DFT results

Formula	Symmetry	Case	Functional	Remark	Result
Ca6HfO8	Fm-3m	Hf on Ca's site	r2SCAN with HSE06 band edges	-	unpaired electrons (charge +2) 0.00; unpaired electrons (charge +1) 1; unpaired electrons (charge -1) 3
CaCuF4(001) slab	I4/mcm	a half layer of Cu termination above 2 F, from the bulk band edges	r2SCAN meta-GGA	-	electron affinity 5.23 eV
LaMn2O5(010) slab	Pbam	2 O termination above La	r2SCAN+U	-	theoretical gap at face 0.50 eV
Bi12GeO20	I23	(310) surface, ending in Bi (out of Bi2O3) over half a plane of O, 3 O, half a plane of O, O, BiO3 (out of Bi2O3) and BiO	r2SCAN meta-GGA	-	outer atoms move out from slab middle (Bi) -0.09 Å
Sr2Ca3Sb4	P21/c	(100) surface, ending in Sb over Sr, from the bulk band edges	HSE06 hybrid DFT	-	electron affinity 4.18 eV
ordered AgGaTe0.5Se1.5	C2	Fe substituting for Ga	r2SCAN+rVV10 with HSE06 band edges	-	transition level above valence band (0/-1) 0.95 eV; transition level below conduction band (0/-1) 0.42 eV
cubic perovskite CsCdF3	Pm-3m	(110) surface, ending in half a plane of F over CsCdF, from the bulk band edges	r2SCAN meta-GGA	-	electron affinity 3.65 eV
Sc4PSe2S(10-1) slab	P2/m	Sc termination above SeS	r2SCAN meta-GGA	-	work function 2.76 eV
Zr3O(11-26) slab	R32	O termination above 3 Zr and, on the other side, 3 Zr termination above O	r2SCAN meta-GGA	-	mean surface energy 1.81 J/m²; mean tensile surface stress averaged over directions 1.8 N/m
ordered Ge0.75Si0.25(101) slab	P-4m2	GeSi termination above 2 Ge, from the bulk band edges	HSE06 hybrid DFT	-	electron affinity 4.15 eV
Sr3Si2As4	C2/c	As_Si–Si_As double antisite, charge: 0	r2SCAN+rVV10	-	energy to exchange two nearby atoms 2.22 eV
TlCuHfSe3(041) slab	Cmcm	a half layer of HfSe2 termination above Se, from the bulk band edges	r2SCAN meta-GGA	-	electron affinity 4.14 eV
Zn2Si2AsP3	C2	-	r2SCAN meta-GGA	-	energy above hull 4 meV/atom; cohesive energy 3.53 eV/atom; density 3.77 g/cm³
Ag2CuAsS4	I-4	-	r2SCAN meta-GGA	-	theoretical least direct gap 0.59 eV
Cu2CdGeSeS3	Cm	N substituting for Se, in the growth that favours it most	r2SCAN with HSE06 band edges	-	formation energy with Fermi level in mid gap 2.68 eV
YAu2(110) slab	I4/mmm	YAu2 termination above YAu2	r2SCAN meta-GGA	-	tensile surface stress averaged over directions 1.7 N/m
α-quartz SiO2	-	C-Ga pair (C_Si–Ga_Si)	r2SCAN meta-GGA	the host may rearrange around C_Si–Ga_Si(+1)	binding energy (positive if they attract) (C_Si(+1) + Ga_Si(0) → C_Si–Ga_Si(+1)) 0.93 eV
Ca3Cu2Zn2As4	P-3m1	Al on Zn's site, in the growth that favours it most	r2SCAN with HSE06 band edges	-	formation energy with Fermi level in mid gap 0.81 eV
ZnBe2Se3	Cc	-	r2SCAN with HSE06 band edges	-	p type limit above valence band -0.59 eV; n type limit below conduction band 0.75 eV
MgMoTeO6	P21212	F substituting for O, site 4c at 0.22 0.67 0.11	HSE06 hybrid DFT	-	transition level above valence band (+1/0) 3.43 eV; transition level below conduction band (+1/0) 0.76 eV; transition level above valence band (0/-1) 3.54 eV; transition level below conduction band (0/-1) 0.65 eV
Rb2U2O7	P21/c	(100) surface, ending in Rb over O	r2SCAN meta-GGA	-	surface energy 0.42 J/m2
NiRhF6(01-12) slab	R-3	a half layer of F termination above 2 F and NiRh	r2SCAN meta-GGA	-	outer atoms move out from slab middle (F) 0.01 Å
ordered MgSiAs1.5P0.5	C2	Eu substituting for Mg, in the growth that favours it most	r2SCAN with HSE06 band edges	further charges may be stable	formation energy with Fermi level in mid gap 1.57 eV
C12H12F4O8Zn(01-1) slab	P-1	a half layer of H termination above H	r2SCAN+rVV10	-	surface energy 0.11 J/m2